First-principles data

| Formula | Symmetry | Case | Theory | Remark | Result |
|---|---|---|---|---|---|
| Ir2WTe6 | P-1 | - | PET-MAD, harmonic, on a structure that the potential relaxed and DFT didn't | - | lowest optical phonon at Γ (negative if imaginary) by a learned potential 41 cm⁻¹; highest phonon at Γ without the LO shift by a learned potential 218 cm⁻¹; lowest phonon among the waves that double the cell (negative if imaginary) by a learned potential 5 cm⁻¹; most imaginary phonon (negative, or 0 if there is none) by a learned potential 0 cm⁻¹; top of the phonon spectrum by a learned potential 219 cm⁻¹; mean phonon frequency by a learned potential 122 cm⁻¹ |
| Nb3YC3 | P1 | - | PBEsol | - | volume 14 Å³ per atom |
| Ba2SiAs4 | I-42d | - | diffusion Monte Carlo on cohesion (with LDA's fixed nodes, against r²SCAN+rVV10) | - | correction by diffusion Monte Carlo to the cohesive energy -0.26 eV per atom |
| SnOHBr | P21/c | - | r²SCAN+rVV10 | - | formation energy -1.0 eV per atom |
| CuAs2 | P21/c | gap: HSE06, wavelength: 589, thickness: 500 | r²SCAN with independent particles and HSE06's gap, where absorption reaches 1 per μm | by direct transitions alone, 0.15 eV above the indirect gap | photon energy at which absorption reaches 1 per μm 1.28 eV |
| Sc2S5 | C2 | - | r²SCAN+rVV10 | - | magnetic moment 0.0 μB per atom |
| ordered Mg0.6Zn0.4O | Immm | - | r²SCAN | - | volume 9 Å³ per atom |
| Ti5NdSb | P3m1 | - | the learned potential PET-OMat, at its own relaxed structure and not DFT's | - | volume in a learned potential, at its own relaxed structure 21.71 Å³ per atom; formation energy in a learned potential, at its own relaxed structures -0.283 eV per atom; energy above rivals in a learned potential, at its own relaxed structures 54 meV per atom |
| CoZrGe | P-62m | neutral Co-site vacancy (VCo) | r²SCAN | - | change of the net moment by a vacancy 0.82 μB |
| Sr2MnCrAsO3 | P4/nmm | - | HSE06 | - | calculated band gap 1.4 eV |
| PtZr3B3 | Amm2 | - | r²SCAN | - | volume 14 Å³ per atom |
| Zr2AlSb2 | Cmce | - | r²SCAN+rVV10 | - | volume 23 Å³ per atom |
| Mo3O8 | P2/c | - | r²SCAN+U | - | density 3.48 g/cm³; energy above competing phases 47 meV/atom |
| Y2MoO7 | P-1 | - | r²SCAN+rVV10 | - | magnetic moment 0.0 μB per atom |
| AgSiTe2 | P-1 | - | PET-MAD, harmonic, on a structure that the potential relaxed and DFT didn't | - | lowest optical phonon at Γ (negative if imaginary) by a learned potential 32 cm⁻¹; highest phonon at Γ without the LO shift by a learned potential 469 cm⁻¹; lowest phonon among the waves that double the cell (negative if imaginary) by a learned potential 7 cm⁻¹; most imaginary phonon (negative, or 0 if there is none) by a learned potential 0 cm⁻¹; top of the phonon spectrum by a learned potential 469 cm⁻¹; mean phonon frequency by a learned potential 147 cm⁻¹ |
| TlRuO4 | P2/c | - | r²SCAN | - | volume 12 Å³ per atom |
| K2NaScO3 | Cmme | (101) surface | r²SCAN | - | ionization energy 3.4 eV |
| Ga4Al2Te3S3 | Cm | - | G0W0 with spin-orbit coupling | - | calculated band gap 1.5 eV |
| ScMnInBi3 | P4/nmm | - | r²SCAN+rVV10 | - | largest atomic moment 4.05 μB; magnetisation 0.00 T; size of the spin polarisation at Fermi level 0.00 %; lead of parallel spins over the best other order -126 meV per magnetic atom |
| TiRhYO5 | Pbam | - | r²SCAN | - | density 5.89 g/cm³; energy above competing phases 110 meV/atom; cohesive energy 6.24 eV/atom |
| Pt2O3 | R-3m | - | r²SCAN | - | volume 13 Å³ per atom |
| Hf3GaN5 | Pm | - | r²SCAN | - | magnetic moment 0.0 μB per atom |
| AuCa4Sb3 | Cc | - | r²SCAN+rVV10 | - | magnetic moment 0.0 μB per atom |
| MnTi4 | P213 | - | r²SCAN | - | largest atomic moment 3.08 μB; magnetisation 0.02 T; size of the spin polarisation at Fermi level 2 %; lead of parallel spins over the best other order 13 meV per magnetic atom |